hexagonal WHgN2 [P63/mmc, hexagonal] by r²SCAN => volume 13.1 Å3/atom